{"compound": "an O vacancy with added NH near the interface of amorphous Al2O3 on monolayer MoS2", "system": "1.5 Å into the amorphous Al2O3 from interface 1", "method": "HSE06+D3(BJ)", "remark": "one site in one model; not checked against measurements", "E_b (positive if bound) relative to an isolated NH radical at fixed charge +1 [eV]": 5.13, "E_b (positive if bound) relative to an isolated NH radical at fixed charge 0 [eV]": 7.21}
{"compound": "interfacial O-vacancy–NH complex at the orthorhombic HfO₂(100)/amorphous SiO₂ interface", "system": "0.7 Å from interface 1, on the orthorhombic HfO₂ side", "method": "HISS", "remark": "one site in one model; not checked against measurements", "E_b (positive if bound) relative to an isolated NH radical at fixed charge +1 [eV]": 3.74, "E_b (positive if bound) relative to an isolated NH radical at fixed charge 0 [eV]": 6.68, "binding energy (positive if bound) relative to a free NH radical (Fermi level at the CBM of orthorhombic HfO2) [eV]": 6.68}
{"compound": "an O vacancy with added NH near the interface of amorphous Al2O3 on amorphous InGaZnO4", "system": "0.6 Å into the amorphous Al2O3 from interface 1", "method": "HISS", "remark": "one site in one model; a lower structure may be missing; the passivant doesn't stay bonded at the defect; its depth differs with its charge; not checked against measurements", "E_bind relative to a free NH radical (E_F = E_V + E_g/2 in amorphous InGaZnO₄, positive if exothermic) [eV]": 0.80, "binding energy with respect to the gas-phase NH radical (positive when bound) for E_F at the conduction band edge of amorphous InGaZnO₄ [eV]": 4.36}